Q: What does DFT (r2SCAN) give for a NiCu3(001) slab (Pmmn) (8.6 Å film)?
A: The density of states within about 0.2 eV of the Fermi level is 0.446 states/eV per atom.

Measurements on UIr2Si2 (P4/nmm) find an ordered moment of 0.1 μB (CaBe2Ge2 type, for U, neutron diffraction).
Q: What does PBEsol+SOC give for UIr2Si2 (P4/nmm) (remark: not the ground state; doubtful)?
A: The density of states within about 0.2 eV of the Fermi level is 1.381 states/eV per atom, the largest spin moment on one atom is 0.777 μB and the largest orbital moment on one atom, in size is 1.441 μB.